First-principles data

clean p(2×2) Si(100) with tilted (buckled) surface dimers and adsorbed BCl3, associative (non-dissociative) adsorption at 0.85 nm⁻²
functional: r²SCAN+rVV10
remark: at best metastable, as a reacted form is lower in r2SCAN+rVV10
d_min(B_ads-Si_surf): 2.04 Å
largest Δd(B-Cl) on adsorption: 0.160 Å

surface-bound BBB on silicon-terminated TaSi2(10-12)
functional: rev-vdW-DF2
remark: the surface itself rearranges
d_min(B–Si), adsorbate B to surface Si: 2.01 Å
d_min(B–Ta), adsorbate B to surface Ta: 2.25 Å
longest intra-adsorbate B-B bond length: 1.79 Å

B2 adsorbed on Si-terminated NbSi2(10-12)
functional: rev-vdW-DF2
d_min(B–Si), adsorbate B to surface Si: 1.87 Å
d_min(B–Nb), adsorbate B to surface Nb: 2.33 Å
intra-adsorbate B–B bond length: 1.58 Å

surface-bound BBB on silicon-terminated tetragonal WSi2(112)
functional: rev-vdW-DF2
d_min(B–Si), adsorbate B to surface Si: 1.94 Å
d_min(B–W), adsorbate B to surface W: 2.38 Å
longest intra-adsorbate B-B bond length: 1.68 Å

atomic B adsorbed on Ru/Si-terminated CsCl-type RuSi(110)
functional: rev-vdW-DF2
d_min(B–Si), adsorbate B to surface Si: 1.95 Å
d_min(B–Ru), adsorbate B to surface Ru: 2.09 Å

BH3/C54-TiSi2(001), clean surface, associative (non-dissociative) adsorption at 0.64 nm⁻²
functional: rev-vdW-DF2
remark: the slab relaxes otherwise than in r2SCAN+rVV10; may include a relaxation of the slab itself; the thin slab distorts; the surface is metastable, as it has a lower form; a bond of the surface opens
d_min(B_ads-Si_surf): 2.01 Å